| formula | system | functional | remark | result |
|---|---|---|---|---|
| Ti(C6H6)(NH3)* → Ti(C6H6)* + NH3* on N/Ti-terminated TiN(100) | - | harmonic transition-state theory on RPBE//rev-vdW-DF2 | the saddle has no imaginary mode on a rigid slab | log₁₀ of the forward rate constant kf (s⁻¹) at 200 °C 11.0; log₁₀ of the forward rate constant kf (s⁻¹) at 300 °C 11.3; log₁₀ of the forward rate constant kf (s⁻¹) at 400 °C 11.5; 300 °C reverse rate constant per site at unit coverages, log10(k/s⁻¹) 9.0 |
| CH2CO* → CH2* + CO* on Ni-terminated δ-Ni2Si(100) (lattice parameters b < a < c) | - | harmonic transition-state theory on optB88-vdW//rev-vdW-DF2 | the same calculation in rev-vdW-DF2 missed its lab check on barriers | log₁₀ of the forward rate constant kf (s⁻¹) at 200 °C 11.6; log₁₀ of the forward rate constant kf (s⁻¹) at 300 °C 11.9; log₁₀ of the forward rate constant kf (s⁻¹) at 400 °C 12.0; 300 °C reverse rate constant per site at unit coverages, log10(k/s⁻¹) 5.7; log10 of the reaction probability per incident gas molecule at 300 °C 0.0 |
| CH3NH(ads) → CH3N(ads) + H(ads) on Si-terminated tetragonal MoSi2(112) | - | harmonic transition-state theory on r²SCAN+rVV10//rev-vdW-DF2 | the same calculation in rev-vdW-DF2 missed its lab check on barriers | log₁₀ of the forward rate constant kf (s⁻¹) at 200 °C -3.9; log₁₀ of the forward rate constant kf (s⁻¹) at 300 °C -1.1; log₁₀ of the forward rate constant kf (s⁻¹) at 400 °C 0.8; 300 °C reverse rate constant per site at unit coverages, log10(k/s⁻¹) -1.7 |
| SiFN(CH3)2_ads → SiN(CH3)2_ads + F_ads on silicon-terminated NbSi2(10-12) | - | harmonic transition-state theory on r²SCAN+rVV10//rev-vdW-DF2 | the same calculation in rev-vdW-DF2 missed its lab check on barriers | log₁₀ of the forward rate constant kf (s⁻¹) at 200 °C 3.0; log₁₀ of the forward rate constant kf (s⁻¹) at 300 °C 4.9; log₁₀ of the forward rate constant kf (s⁻¹) at 400 °C 6.3; 300 °C reverse rate constant per site at unit coverages, log10(k/s⁻¹) 3.8 |
| MoOCl3* + BH2* → MoOCl2* + BH2Cl* on Mo(110) | - | harmonic transition-state theory on optB88-vdW//rev-vdW-DF2 | the same calculation in rev-vdW-DF2 missed its lab check on barriers; only an estimate, as no saddle converged | 200 °C forward rate constant per site at unit coverages, log10(k/s⁻¹) 1.0; 300 °C forward rate constant per site at unit coverages, log10(k/s⁻¹) 3.0; 400 °C forward rate constant per site at unit coverages, log10(k/s⁻¹) 4.5; 300 °C reverse rate constant per site at unit coverages, log10(k/s⁻¹) 8.3 |
| Ru(PF3)* dissociation into Ru* and PF3* on O-precovered Ru(0001) (9.8 O/nm²) | 1.02 nm² cell | harmonic transition-state theory on RPBE//rev-vdW-DF2 | the barrier may be too high, as the path starts above the reactants' lowest state; the saddle has no imaginary mode on a rigid slab | log₁₀ of the forward rate constant kf (s⁻¹) at 200 °C -3.7; log₁₀ of the forward rate constant kf (s⁻¹) at 300 °C -0.9; log₁₀ of the forward rate constant kf (s⁻¹) at 400 °C 1.0 |
| reaction MeCpH* → (MeCp)* + H* on Ir(211) | MeCpH: 1-methylcyclopentadiene | harmonic transition-state theory on rev-vdW-DF2 | this method missed its lab check on barriers | log₁₀ of the forward rate constant kf (s⁻¹) at 200 °C 6.7; log₁₀ of the forward rate constant kf (s⁻¹) at 300 °C 7.8; log₁₀ of the forward rate constant kf (s⁻¹) at 400 °C 8.6; 300 °C reverse rate constant per site at unit coverages, log10(k/s⁻¹) 3.9; log10 of the reaction probability per incident gas molecule at 300 °C 0.0 |
| *CNH → *CN + *H on theta-CuAl2(001) (Al-terminated) | - | harmonic transition-state theory on rev-vdW-DF2 | this method missed its lab check on barriers; the surface itself rearranges | log₁₀ of the forward rate constant kf (s⁻¹) at 200 °C 4.5; log₁₀ of the forward rate constant kf (s⁻¹) at 300 °C 6.1; log₁₀ of the forward rate constant kf (s⁻¹) at 400 °C 7.2; 300 °C reverse rate constant per site at unit coverages, log10(k/s⁻¹) 5.1 |
| dissociation of adsorbed CCO into adsorbed C2 and O on Co(0001) | - | harmonic transition-state theory on rev-vdW-DF2 | this method missed its lab check on barriers | log₁₀ of the forward rate constant kf (s⁻¹) at 200 °C -7.4; log₁₀ of the forward rate constant kf (s⁻¹) at 300 °C -4.1; log₁₀ of the forward rate constant kf (s⁻¹) at 400 °C -1.7; 300 °C reverse rate constant per site at unit coverages, log10(k/s⁻¹) -2.6 |
| decomposition of adsorbed SiHN(C(CH3)(NCH(CH3)2))(CH(CH3)2) to adsorbed SiN(C(CH3)(NCH(CH3)2))(CH(CH3)2) and an adsorbed hydrogen atom on the Co/Si-terminated (100) surface of CoSi | - | harmonic transition-state theory on r²SCAN+rVV10//rev-vdW-DF2 | the same calculation in rev-vdW-DF2 missed its lab check on barriers; the slab's lower magnetic state isn't used | log₁₀ of the forward rate constant kf (s⁻¹) at 200 °C 9.2; log₁₀ of the forward rate constant kf (s⁻¹) at 300 °C 9.9; log₁₀ of the forward rate constant kf (s⁻¹) at 400 °C 10.4; 300 °C reverse rate constant per site at unit coverages, log10(k/s⁻¹) 11.1 |
| SiClI* dissociation to SiCl* + I* on Si-terminated RhSi(011), a MnP-type structure indexed with b < a < c | - | harmonic transition-state theory on optB88-vdW//rev-vdW-DF2 | the same calculation in rev-vdW-DF2 missed its lab check on barriers | log₁₀ of the forward rate constant kf (s⁻¹) at 200 °C 9.1; log₁₀ of the forward rate constant kf (s⁻¹) at 300 °C 9.7; log₁₀ of the forward rate constant kf (s⁻¹) at 400 °C 10.2; 300 °C reverse rate constant per site at unit coverages, log10(k/s⁻¹) 9.8 |
| reaction Ir(acac)(CO)* → Ir(CO)* + acac* on Al/Ir-terminated IrAl(110) | acac: acetylacetonate | harmonic transition-state theory on r²SCAN+rVV10//rev-vdW-DF2 | the same calculation in rev-vdW-DF2 missed its lab check on barriers; the barrier may be far too high, as the path may not begin at the reactant's lowest pose | log₁₀ of the forward rate constant kf (s⁻¹) at 200 °C 3.3; log₁₀ of the forward rate constant kf (s⁻¹) at 300 °C 5.3; log₁₀ of the forward rate constant kf (s⁻¹) at 400 °C 6.7; 300 °C reverse rate constant per site at unit coverages, log10(k/s⁻¹) 6.7 |
| the reaction TiI3* → TiI2* + I* on Al-terminated Al3Ti(110) | - | harmonic transition-state theory on optB88-vdW//rev-vdW-DF2 | the same calculation in rev-vdW-DF2 missed its lab check on barriers | log₁₀ of the forward rate constant kf (s⁻¹) at 200 °C 9.2; log₁₀ of the forward rate constant kf (s⁻¹) at 300 °C 9.7; log₁₀ of the forward rate constant kf (s⁻¹) at 400 °C 10.1; 300 °C reverse rate constant per site at unit coverages, log10(k/s⁻¹) 10.9 |
| the reaction CH2C(CH)N* → CH2CCH* + N* on Ni/Si-terminated NiSi(010) (axes b < a < c) | - | harmonic transition-state theory on rev-vdW-DF2 | this method missed its lab check on barriers | log₁₀ of the forward rate constant kf (s⁻¹) at 200 °C -0.6; log₁₀ of the forward rate constant kf (s⁻¹) at 300 °C 1.9; log₁₀ of the forward rate constant kf (s⁻¹) at 400 °C 3.7; 300 °C reverse rate constant per site at unit coverages, log10(k/s⁻¹) -6.0 |
| reaction Ni(CH3CH(CH2)CH3)(tmeda)Cl* + H* → Ni(tmeda)Cl* + CH3CH(CH3)CH3* on Al/Ni-terminated NiAl(110) | tmeda: tetramethylethylenediamine | harmonic transition-state theory on RPBE//rev-vdW-DF2 | further bonds break past the saddle | 200 °C forward rate constant per site at unit coverages, log10(k/s⁻¹) 4.1; 300 °C forward rate constant per site at unit coverages, log10(k/s⁻¹) 5.8; 400 °C forward rate constant per site at unit coverages, log10(k/s⁻¹) 7.0; 300 °C reverse rate constant per site at unit coverages, log10(k/s⁻¹) -7.3 |
| dissociation of adsorbed Al(C2H5)(CH3) into adsorbed Al(C2H5) and CH3 on the Al-terminated Al3Ta(110) surface | - | harmonic transition-state theory on RPBE//rev-vdW-DF2 | the saddle has no imaginary mode on a rigid slab | log₁₀ of the forward rate constant kf (s⁻¹) at 200 °C 8.5; log₁₀ of the forward rate constant kf (s⁻¹) at 300 °C 9.1; log₁₀ of the forward rate constant kf (s⁻¹) at 400 °C 9.5; 300 °C reverse rate constant per site at unit coverages, log10(k/s⁻¹) 10.0 |